Computed values

NaGd4H3Br8 (space group Pm) / r²SCAN / formation energy -1.69 eV/atom
SrCdInSb2 (space group R-3m) / r2SCAN+rVV10 (remark: without spin-orbit coupling) / calculated band gap 0.09 eV